First-principles data

crystal	symmetry	system	functional	remark	magnetization M [μ_B/atom]	expt.
Ga4In5Mn4La11	Cmmm	-	GGA-PBE	-	0.47	-
Cr2SiO4	Fddd	-	DFT-LDA	-	0.00	-
AuCr2O4	Fd-3m	-	r²SCAN	-	0.71	-
NiPdMn2Co4O8	C2/m	-	GGA-PBE	doubtful	0.50	-
HfEr	P-6m2	-	r2SCAN+D3(BJ)	-	1.41	-
MoCrN2	R-3m	on the lattice of TiMoN2	GGA-PBE	-	0.68	-
MnPS3	C2/m	+2.4% biaxial strain in the (001) plane, other dimensions held	GGA-PBE	-	0.00	-
CrNaK3Cl6	R-3m	-	r²SCAN	-	0.36	-
RhCo	P4/mmm	-	GGA-PBE	-	1.13	-
MnCoAs4	P2/m	+1% biaxial strain in the (001) plane	DFT-LDA	-	0.13	-
RuSrO3	I4/mcm	-	GGA-PBEsol	-	0.34	RuSrO3 (GdFeO3-type orthorhombic perovskite, Pnma): saturation moment per atom = 0.32 μB (approximate)
FeIrPt2	Fm-3m	-	PW91	-	0.81	-
Ta4Mo2RuCo	R-3m	+2% biaxial strain in the (0001) plane, other dimensions held	GGA-PBE	-	0.15	-
RuPt2CoSi4	Pm	at 6 GPa	LDA (VWN)	-	0.00	-
CuCo	P-6m2	-0.8% biaxial strain in the (10-10) plane	WC	-	0.79	-
Fe3MnB4	Pm	+2% biaxial strain in the (001) plane, other dimensions held	GGA-PBEsol	-	0.68	-
In2Eu3O5F2	I4/mmm	on the lattice of Ba3In2O5F2	r²SCAN	-	1.73	-
GdNa3I6	C2	-	PBE+U	-	0.70	-
cubic MnZrF6	Fm-3m	-	RPBE	-	0.62	-
AlCrO2Cl2	Pmm2	-	GGA-PBE	-	0.50	-
GaCuNiCo	F-43m	-	GGA-PBEsol	-	0.26	-
BaEuSi4	P-3m1	-	LDA (VWN)	-	1.14	-
PbCoKO4	Pnma	-	PBE+U	-	0.00	-
MnNb	Cmmm	-	GGA-PBE	-	0.41	-
CoMn	R-3m	-	GGA-PBE	doubtful	0.34	-
FeWSn2	P21	+1.6% biaxial strain in the (010) plane	GGA-PBEsol	-	0.52	-
AlCu3Pd3Fe	P-4m2	-	GGA-PBE	-	0.45	-
FeScLa2O6	P4/mmm	-	TPSS	-	0.22	-
SnGaFe6	P4/mmm	at 10 GPa	GGA-PBEsol	-	1.66	-
CoPd4PtSi3	Pm	-	GGA-PBEsol	-	0.09	-
Mn4Na4PAs3	P4mm	+1.6% biaxial strain in the (100) plane, other dimensions held	GGA-PBEsol	-	0.00	-
Cr5Sr3Ba2O15	P4mm	-	PBE+U	-	0.13	-